crystal, space group, case, functional, remark, surface formation energy [J m-2], lab value
Zn₅S₂Se₂Te(010) slab, #44, slab thickness = 6.0 Å, DFT (PBEsol), "doubtful: the cells may differ in a second way, such as a distortion that only some of them made, so their differences needn't come from the stated change", 0.44, -
double perovskite MgLa₂TiO₆(010) slab, -, slab thickness = 8.4 Å, DFT (PBEsol), -, 1.17, -
Mn₃Ir(0001) slab, #194, slab thickness = 5.9 Å, DFT (PBE), doubtful: it includes the strain energy of another functional's geometry, 3.04, -
NbTiN₂(101̄0) slab, #164, slab thickness = 7.6 Å, DFT (PBEsol), -, 2.06, -
metallic silver(111) slab, -, slab thickness = 9.6 Å, DFT-LDA, -, 1.35, Ag (Fm-3m): mean surface energy = 1.14 J/m²
In₅GaAs₆(010) slab, #8, slab thickness = 19.4 Å, PET-OMat-S+D3(BJ) (machine-learned potential), -, 0.67, -
AlBN₂(010) slab, #8, slab thickness = 6.8 Å, DFT-LDA, doubtful: it includes the strain energy of another functional's geometry, 1.98, -
B-type yttrium sesquioxide(100) slab, -, slab thickness = 4.5 Å, DFT (PBEsol), -, 1.29, "Y2O3 (monoclinic, C2/m): mean surface energy = 2.78 J/m² (surface enthalpy)"